{"compound": "HfPd2O6 (hafnium palladium oxide)", "space_group": "No. 162", "method": "HSE06 hybrid DFT", "computed smallest direct gap [eV]": 2.941, "shear modulus (Hill average) [GPa]": 109.1, "Young's modulus (Hill average) [GPa]": 283.4, "elastic constant C11 [GPa]": 395.6, "elastic constant C12 [GPa]": 180.0, "elastic constant C13 [GPa]": 186.2}